Computed values

According to DFT (r2SCAN), a Ga atom (bonded to 4 O; 3.12 Å from the defect) at interstitial H (charge -1; as H on metal; nearest metals Ga at 1.6 Å, Zn at 1.7 Å, Ga at 3.1 Å, Ga at 3.1 Å and Ga at 3.1 Å) in low-density amorphous structure of InGaZnO4 at 5.53 grams per cubic centimetre (remark: such values missed their lab check; a learned potential made the glass; usually not the lowest form at this charge) has a ⁷¹Ga C_Q of -19.4 MHz and a η (EFG) of 0.37.